Compound; Case; Theory; Remark; Result
elementary step *MoO2F2 + *Si(CH3)3 → *MoO2F + *SiF(CH3)3 on the Mo(110) surface; -; harmonic transition-state theory on r2SCAN+rVV10//rev-vdW-DF2; "the same calculation in rev-vdW-DF2 missed its lab check on barriers; only an estimate, as no saddle converged; further bonds break past the saddle"; log10 of the backward rate constant in s⁻¹ (300 °C, per site at unit coverages) 2.1
elementary step Ru(PF3)5* → Ru(PF3)4* + PF3* on Ru(0001) at an N precoverage of 3.8 nm⁻²; surface cell area 1.59 nm²; harmonic transition-state theory on optB88-vdW//rev-vdW-DF2; "the same calculation in rev-vdW-DF2 missed its lab check on clean surfaces' barriers; an adsorbed state may be short-lived; the barrier may be too high, as the path starts above the reactants' lowest state; further bonds break past the saddle"; log10 of the backward rate constant in s⁻¹ (300 °C, per site at unit coverages) -12.1
SiH2Cl2* → SiH2Cl* + Cl* on the Si-terminated C54-TiSi2(111) surface; -; harmonic transition-state theory on RPBE//rev-vdW-DF2; only an estimate, as no saddle converged; "log10 of the backward rate constant in s⁻¹ (300 °C, per site at unit coverages) 9.0; log10 of the reaction probability per collision from the gas (300 °C) -8.0"